Simulation summary

monoclinic PH3S (P21/c)
functional: r2SCAN+D4
theoretical band gap: 3.45 eV

hexagonal BeSrSi2N4 (P-62c)
functional: HSE06 hybrid DFT
theoretical band gap: 4.21 eV

monoclinic ordered LiAlSe0.5S1.5 (Pc), start: r²SCAN
functional: GW (G₀W₀@r2SCAN)
theoretical band gap: 5.93 eV

CuCoF6 (R-3)
functional: HSE06 hybrid DFT
theoretical band gap: 2.92 eV